Calculated properties

| Crystal | Symmetry | Case | Functional | Remark | Result |
|---|---|---|---|---|---|
| cubic Mo | Im-3m, No. 229 | (100) cleavage through a layer of substitutional La on Mo sites, 1 La per 4 primitive in-plane unit cells (planar density 2.52 × 10¹⁴ cm⁻²), electrically neutral cell, cleaved between layers initially 1.58 Å apart, La on the relaxed fracture surface | DFT-r2SCAN | r2SCAN probably overstates the clean faces' magnetism | Bader charge on La 1.14 e; d$_{min}$(La-Mo) 3.252 Å; signed perpendicular distance Δz of La above the outermost atom of the host 0.98 Å |
| gallium arsenide GaAs | - | Si–vacancy defect pair (Si$_{Ga}$–V$_{Ga}$), most stable configuration of each charge state | DFT-HSE06 | the spin is unsure | ε(-/0) − E$_v$ 0.30 eV; pressure coefficient of the (0/-1) transition level relative to the valence band maximum -12 meV/GPa; pressure dependence of the (0/-1) level depth below E$_C$, d(E$_C$ − E$_T$)/dP 129 meV/GPa |
| gaseous AlEtCl2 | - | name: dichloro(ethyl)aluminium | binary-encounter-Bethe (BEB) theory on G0W0 levels//ωB97X-D3(BJ) | not checked against measurements | σ$_{ion}$ (total, electron impact, 100 eV) 14.8 Å²; σ$_{ion}$ (total, electron impact, 200 eV) 11.3 Å²; σ$_{ion}$ (total, electron impact, 500 eV) 6.45 Å²; σ$_{ion}$ (total, electron impact, 1000 eV) 3.86 Å² |
| gaseous CrO2(OH)(OtBu) | - | name: (tert-butoxo)(hydroxo)dioxochromium | B2GP-PLYP-D3(BJ)//ωB97X-D3(BJ) | not checked against measurements; the double hybrid and the other functionals disagree | VEA 0.44 eV |
| nitrided SiO$_2$ on the 4H-SiC{0001} faces | - | O atom (bonded to 2 Si at 1.60 to 1.69 Å with an angle of 115°; 2.3 Å from the defect's centre; 2.8 Å into the amorphous SiO2 from the interface at the Si face (0001) of 4H-SiC) at interstitial H (charge -1; 3.1 Å into the amorphous SiO2 from the interface at the Si face (0001) of 4H-SiC) in a stack | PBEsol ΔSCF on HSE06 geometries | atoms' shifts narrowly missed their lab check; one small model of the interface | XPS binding-energy shift of O 1s from the same atom's defect-free value -1.83 eV; initial-state part of the defect-induced O 1s BE shift (same atom, with vs. without the defect) -1.52 eV; final-state component of the O 1s CLS vs. the same atom in the defect-free cell -0.31 eV |
| gaseous MgCl(OEt) | - | name: chloro(ethoxo)magnesium | G0W0@ωB97X-D3(BJ)//ωB97X-D3(BJ) | not checked against measurements | binding energy of occupied level 8 counted down from the HOMO, degenerate levels counted once 20.1 eV; binding energy of occupied level 9 counted down from the HOMO, degenerate levels counted once 23.7 eV; binding energy of occupied level 10 counted down from the HOMO, degenerate levels counted once 24.1 eV; binding energy of occupied level 11 counted down from the HOMO, degenerate levels counted once 29.8 eV |
| Si$_{0.5}$Ge$_{0.5}$(100)-(2×1):H surface with one H bonded to each dimer atom | - | recoil ejection of Ge from the surface, outward kick perpendicular to the surface on the Ge atom (3 Ge-Ge plus 1 Ge-Si surface bonds, 2.66 Å below the top atom), 1.22 nm² supercell at 0 K | DFT-r2SCAN | - | pre-kick average length of its Ge-Ge surface bonds 2.44 Å; bond length d_Ge–Si to the substrate before the impulse 2.40 Å |
| sinoite (Si$_2$N$_2$O) | - | Al–F defect pair (Al$_{Si}$–F$_{O}$), most stable configuration of each charge state | DFT-r2SCAN | not checked against measurements | minimum principal component of the elastic dipole tensor for q = 0 (positive = expansive) 2.6 eV; middle principal value of the elastic dipole tensor P$_{ij}$ at q = 0 (positive = expands the crystal) 6.1 eV; largest principal value of the elastic dipole tensor in charge state 0 (positive for lattice expansion) 7.2 eV |
| Pd2Si | P-62m | Na on Pd's site, the lowest of the inequivalent sites, rich limits set by the pure elements or spontaneous vacancies, ignoring other compounds | PBEsol on r2SCAN geometries | not checked against measurements | heat of solution of bulk sodium at the Pd-rich limit 1.12 eV; heat of solution of bulk sodium at the Si-rich limit -0.03 eV |
| a-In–Ga–Zn–O with cation ratio In:Ga:Zn = 4:1:1 | - | O atom (of a hydroxyl; neighbours In at 2.14 Å (which has 6 O), In at 2.21 Å (5 O); H at 0.985 Å; 0.99 Å from the defect) at interstitial H (charge -1; as a hydroxyl; nearest metals In at 2.6 Å, In at 2.7 Å, In at 2.7 Å, In at 3.0 Å and In at 3.1 Å) | r2SCAN ΔSCF | a learned potential made the glass; it may ionize in a larger cell; metals trap two of the electrons, and in HSE06 such forms are almost never as stable as charge +1; without the cell's charged background, about 0.2 eV higher per unit of positive charge | O 1s core-level binding energy shift relative to the O average in the defect-free film 0.86 eV |
| Mg at the Σ9 (221)[1-10] symmetric tilt grain boundary in fcc Ir | - | 1.13 at/nm² of solute | DFT-PBEsol | the same calculation in r2SCAN missed its lab check | minimum segregation energy over all sites, relative to the most stable bulk Ir site (negative if bound) -0.20 eV |
| bare (111)-oriented copper surface | - | W atom (in C4O4W; bonded to 4 C, and to 4 Cu of the surface) of the adsorbed product of the step W(CO)5* → W(CO)4* + CO* (earlier: W(CO)6 dissociates at its bond to CO), θ = 1.14 nm⁻² | r2SCAN ΔSCF on r2SCAN+rVV10 geometries | its lab check passed, but had no case like this; its calibration, in a metal, may not carry over; the product may have lower forms; less sure for a transition metal in a compound | W 4f7/2 core-level binding energy relative to E$_F$ (calibrated against one experimental peak) 30.78 eV |
| gaseous HfCl2Br | - | name: bromodichlorohafnium | binary-encounter-Bethe (BEB) theory on G0W0 levels//ωB97X-D3(BJ) | not checked against measurements | σ$_{ion}$ (total, electron impact, 50 eV) 15.0 Å²; σ$_{ion}$ (total, electron impact, 70 eV) 15.3 Å²; σ$_{ion}$ (total, electron impact, 100 eV) 14.5 Å²; σ$_{ion}$ (total, electron impact, 200 eV) 11.0 Å²; σ$_{ion}$ (total, electron impact, 500 eV) 6.28 Å²; σ$_{ion}$ (total, electron impact, 1000 eV) 3.75 Å² |
| beta-Ga$_2$O$_3$ | C2/m, No. 12 | Be–Li defect pair (Be$_{Ga}$–Li$_{i}$), +1 charge state, spin-1/2, at the Ga site with 4 O neighbors at an average distance of 1.84 Å, near-Cs symmetry | DD-PBE0 on HSE06 geometries | - | total net spin on beryllium atoms 0.00 electrons; total net spin on gallium atoms -0.01 electrons; total net spin on lithium atoms 0.00 electrons; total net spin on oxygen atoms 1.02 electrons |
| zinc oxide ZnO | - | Bi substituting for Zn (Bi$_{Zn}$), charge +2, spin 1/2, about C3v symmetry, nucleus: O with 3 Zn at 2.06 to 2.07 Å and 1 Bi at 2.11 Å, 3.38 Å from the atom with the most spin | DFT-HSE06 | - | smallest-magnitude principal value of the ¹⁷O hyperfine tensor -32.2 MHz; intermediate-magnitude principal value of the ¹⁷O hyperfine tensor -32.2 MHz; ¹⁷O principal hyperfine coupling constant (largest in magnitude) -118 MHz; core-polarisation term of the isotropic ¹⁷O HFCC 23.2 MHz |
| bare Ru(0001) | - | C atom (bonded to 2 H, C and P) of intact adsorbed BuPO3H2, coverage 0.63 per nm² | r2SCAN ΔSCF on r2SCAN+rVV10 geometries | its lab check passed, but had no case like this | C 1s core-level binding energy relative to E$_F$ (calibrated against one experimental peak) 285.02 eV |